Computed values

Crystal & Symmetry & Theory & Remark & Energy of mixing from Hf3N4 and Ge3N4 in the I-43d structure [meV/atom] \\
\hline
HfGe2N4 & I-42d & r²SCAN+D3(BJ) & doubtful: the cell and its end members may not have kept one structure & 80.24 \\